As1 La3 S6 (Cmc2_1, #36)
functional: r2SCAN+rVV10
density: 4.20 g/cm³
energy above competing phases: 69 meV/atom
cohesive energy: 5.32 eV/atom